First-principles data

Crystal & Symmetry & Theory & Calculated energy band gap [eV] \\
\hline
ZrHfTi$_2$Si$_4$ & #47 & DFT (PBEsol) & 0.00 \\